Simulation summary

Calculations on the reaction Si-CH3 + H2S → Si-SH + CH4 of one molecule with one Si-CH3 bond in organosilicate glass (SiCOH) with CH3/Si = 1 (Si₂₂C₂₂O₃₃H₆₆ model) (at one 1.85 Å bond picked for a low product, with the attacked Si bonded to 2 O and 2 C, and the leaving C to 3 H and 1 Si at angles of 111°, 111° and 112° to the bond, at the transition state) with r2SCAN+rVV10 (remark: the glass is a bond-switching model) yield an imaginary wavenumber with the rest of the glass held still of 864 cm-1, a distance from the attacked Si to the leaving C of 2.21 Å, a distance from the attacked Si to the molecule's S of 2.85 Å, a distance from the molecule's S to the transferred H of 1.79 Å and a distance from the leaving C to the transferred H of 1.31 Å.